r²SCAN run on wurtzite GaN (P63mc), As on N's site, charge 0, atom: As with 4 Ga at 2.25 to 2.26 Å, part of the defect finished: Bader charge of As (ground state) = -0.95 e
r²SCAN run on gallium arsenide, Si replacing Ga complexed with a Ga vacancy (SiGa–VGa), q = -2 finished: Bader charge of As (one atom 1.2 Å from the defect's centre) = -0.58 e, Bader charge of As (mean over 2 atoms 3.0 Å from the defect's centre) = -0.51 e, Bader charge of As (mean over 2 atoms 3.1 Å from the defect's centre) = -0.76 e, Bader charge of Ga (mean over 2 atoms 3.3 Å from the defect's centre) = 0.64 e, Bader charge of Ga (mean over 2 atoms 3.4 Å from the defect's centre) = 0.63 e, Bader charge of As (one atom 4.0 Å from the defect's centre) = -0.53 e
r²SCAN run on CuAu-I ordered InGaAs2 (P-4m2), Zn on Ga's site, In and Ga in alternate (001) planes (the real alloy is mostly random), charge -1 finished: Bader charge of As (mean over 4 atoms 2.5 Å from the defect's centre) = -0.70 e, Bader charge of In (mean over 6 atoms 4.1 Å from the defect's centre) = 0.70 e, Bader charge of Ga (mean over 3 atoms 4.1 Å from the defect's centre) = 0.68 e, Bader charge of Ga (one atom 4.2 Å from the defect's centre) = 0.68 e, Bader charge of In (one atom 4.2 Å from the defect's centre) = 0.70 e
r2SCAN (VASP) run on silicon carbide (P6₃mc, #186), As substituting for Si at the (0001) stacking fault, (4,1) in Zhdanov notation,, 4H polytype, Zhdanov symbol read towards the Si-terminated face, charge state q = +1 finished: Bader charge of As (on the site nearest the fault plane) = 1.3 e, shortest As-C distance (on the site nearest the fault plane) = 1.927 Å, displacement of As off its site (on the site nearest the fault plane) = 0.00 Å, Bader charge of As (far from the fault) = 1.3 e, shortest As-C distance (far from the fault) = 1.923 Å, displacement of As off its site (far from the fault) = 0.01 Å